DFT results

rev-vdW-DF2 gives Rb$_{2}$K$_{2}$H$_{3}$(OH) (Fmm2) a magnetic moment of 0.00 μB/atom.
r2SCAN+rVV10 gives CaSn (Cmcm) a density of 4.41 g/cm³, an energy above competing phases of -46 meV/atom, a cohesive energy of 3.61 eV/atom and a states at Fermi level of 0.41 per eV per atom.
r2SCAN+rVV10 gives Cs$_{4}$SnSiP$_{4}$ (I222) a magnetic moment of 0.00 μB/atom.
r2SCAN, averaged at 300 K gives Ga2AsSeI (Pmn21) a mean hole mass of 0.83 mₑ.
HSE06 predicts that petedunnite (CaZnSi$_{2}$O$_{6}$) has a computed least direct gap of 6.40 eV.
r2SCAN gives K2ZnGeS4 (I-4) a largest coupling of a longitudinal thickness vibration of 6.1 %, a largest longitudinal piezoelectric stress coefficient of 0.52 C/m², a largest transverse coefficient e31,f of a clamped film of 1.39 C/m², a largest harvesting figure e31,f²/ε of 17.5 GPa and a hydrostatic piezoelectric coefficient of 0.0 pC/N.
r2SCAN predicts that BeMn2Si2O7 (P-421m) has a largest atomic moment of 4.30 μB, a magnetisation of 0.00 T and a lead of parallel spins over the best other order of -5 meV per magnetic atom.
HSE06 gives KBiF6 (R-3) a computed least direct gap of 5.56 eV.
r2SCAN predicts that Ba$_{2}$AlNbO$_{6}$ (Fm$\bar{3}$m) has a magnetic moment of 0.00 μB/atom.
r2SCAN predicts that TiMoRe2 (Fm-3m) has a mean absorption of a small sphere in water from 700 to 1350 nm of 2.7 μm² per μm³ and a mean absorption of a small sphere in water from 400 to 700 nm of 9.4 μm² per μm³.
LDA predicts that Li3(N3)Br2 (C2/m) (compare: mixture) has a volume in LDA of 14.49 Å³ per atom and a formation energy in LDA of -0.990 eV per atom.
r2SCAN+rVV10 gives Na$_{2}$YbCdSb$_{2}$ (Pmc2$_{1}$) a volume of 27.0 Å³/atom.
r2SCAN gives monoclinic ZrO$_{2}$ a lattice thermal conductivity in its best direction at 600 K by the Boltzmann equation in r2SCAN of 5.90 W/(m K), a free path beyond which half of the heat is carried at 600 K by the Boltzmann equation in r2SCAN of 9.4 nm, a mean lattice thermal conductivity with one isotope of each element at 600 K by the Boltzmann equation in r2SCAN of 5.20 W/(m K) and a share of the heat-carrying phonons' scattering that is by four-phonon collisions at 600 K by the Boltzmann equation in r2SCAN of 9 %.
r2SCAN+U gives Na$_{2}$NiO$_{3}$ (C2/m) a volume of 10.0 Å³/atom.
r2SCAN, for the best-conducting or the mean polarisation predicts that NaMg2Pd2Pt (P4/mmm) (wavelength: 633, thickness: 10) has an energy of the lowest plasmon for the best-conducting or the mean polarisation of 7.32 eV.
HSE06 predicts that CaHAsO$_{4}$ (P1) has a computed band gap of 5.92 eV.
r2SCAN, of the electrons alone, at long wavelengths predicts that LiLaS$_{2}$ (R$\bar{3}$m) has a birefringence of 0.174 and a refractive index of 2.324.
HSE06 predicts that KTl$_{2}$AlF$_{6}$ (Fm$\bar{3}$m) has a computed least direct gap of 5.86 eV.
r2SCAN gives K$_{2}$Mn$_{2}$SbP (P4mm) a magnetic moment of 0.00 μB/atom.
PBEsol predicts that Li$_{2}$Al$_{5}$H (R$\bar{3}$m) has a resistivity at 300 K of 8.8 μΩ cm.
r2SCAN gives PbLa$_{3}$BiO$_{4}$(SO$_{4}$)S$_{2}$ (Cc) a computed least direct gap of 1.19 eV.
r2SCAN gives Sr$_{2}$Mg$_{2}$Rh (P2$_{1}$/m) a volume of 31.6 Å³/atom.
isotropic Eliashberg theory in PBEsol predicts that CaIn$_{5}$Sn$_{2}$ (I4/mmm) has a superconducting temperature by isotropic Eliashberg theory of 4.5 K.
r2SCAN predicts that RbWO$_{3}$ (Pm$\bar{3}$m) has a computed band gap of 0.00 eV.